DFT results

We ran r²SCAN with half a core hole on an O atom (neighbours Ga at 1.78 Å (which has 5 O), Ga at 1.78 Å (4 O); 3.88 Å from the defect) at an O vacancy (charge 0; the missing O was bonded to 2 In and 2 Ga; nearest metals Ga at 1.0 Å, Ga at 2.2 Å, In at 2.2 Å, In at 2.8 Å and Ga at 3.2 Å) in amorphous oxide of In and Ga in the atomic ratio 1:5 (remark: such values missed their lab check; a learned potential made the glass) and found that its shift of the onset of the O K-edge absorption (relative to the same atom without the defect) is -1.06 eV and its shift of the centroid of the O K-edge absorption (relative to the same atom without the defect) is -0.33 eV.
We ran r²SCAN with a full core hole on a hydroxyl's O at interstitial H (charge +1) in In-Ga-Zn oxide (amorphous, 1:3:6 metal atomic ratio) (remark: such values missed their lab check; a learned potential made the glass; some sites aren't minima in HSE06; some sites include a lasting rearrangement of the glass) and found that its shift of the onset of the O K-edge absorption (relative to the same atom without the defect, mean over the 3 sites where it's bonded to 1 In and 1 Zn) is 1.81 eV, its shift of the onset of the O K-edge absorption (relative to the same atom without the defect, mean over the 6 sites where it's bonded to 1 In and 2 Zn) is 1.62 eV, its shift of the onset of the O K-edge absorption (relative to the same atom without the defect, mean over the 8 sites where it's bonded to 3 Zn) is 1.90 eV, its shift of the centroid of the O K-edge absorption (relative to the same atom without the defect, mean over 31 sites) is 0.92 eV, its shift of the centroid of the O K-edge absorption (relative to the same atom without the defect, lowest of 31 sites) is 0.57 eV and its shift of the centroid of the O K-edge absorption (relative to the same atom without the defect, highest of 31 sites) is 1.38 eV.